We ran r2SCAN on LaCuO3 (R-3c) (+2% uniaxial strain along [11-20], other dimensions held) and found that its mean distance to the nearest neighbour is 2.062 Å and its shortest distance from La to its first shell of neighbours is 2.467 Å.
We ran PBEsol on CuAg$_{7}$ (I4/mmm, no. 139) (remark: doubtful: the k-mesh, or the interpolation on it, may be too coarse) and found that its mean distance to the nearest neighbour is 2.817 Å, its lattice constant a is 5.731 Å and its lattice constant c is 7.826 Å.
We ran r2SCAN on La2Cr3Si (P63/mmc) (on the lattice of U2Cr3Si) and found that its mean distance to the nearest neighbour is 2.630 Å and its mean distance from the La site to its 16 nearest neighbours is 2.981 Å.
We ran r2SCAN on Nb$_{3}$MoRu$_{2}$ (P4/mmm, no. 123) (+1.5% uniaxial strain along [001], other dimensions held) and found that its mean distance to the nearest neighbour is 2.744 Å, its shortest distance from Mo to its first shell of neighbours is 2.748 Å and its longest distance from Mo to its first shell of neighbours is 2.748 Å.